Calculations on monoclinic In4Mg2Se3S5 (space group Cm, no. 8) with HSE06 yield a calculated least direct gap of 1.45 eV.
With HSE06, we obtain for ScTeBr (space group Pmmn) a calculated least direct gap of 1.32 eV and a calculated band gap with spin-orbit coupling of 1.10 eV.
With HSE06, we obtain for trigonal ordered Hg0.75Zn0.25S (space group P3121, no. 152) a calculated least direct gap of 1.63 eV.
Calculations on monoclinic GaInCaO4 (space group P21/c, no. 14) with HSE06 yield a calculated least direct gap of 4.24 eV and a density of 6.03 g/cm³.
With HSE06, we obtain for monoclinic Cs4B6Sb11 (space group C2/m, no. 12) a calculated least direct gap of 0.91 eV and a density of 4.27 g/cm³.
Calculations on Ag2HgSnSe2S2 (space group C2) with HSE06 yield a calculated least direct gap of 0.75 eV.
Calculations on Mg2ZnO3 (space group P-3m1) with HSE06 yield a calculated least direct gap of 5.08 eV, a density of 4.75 g/cm³ and an energy above competing phases of 43 meV/atom.
Calculations on ScMg3Al5C6 (space group Cm) with r²SCANh yield a calculated least direct gap of 2.33 eV, a density of 3.09 g/cm³ and an energy above competing phases of 72 meV/atom.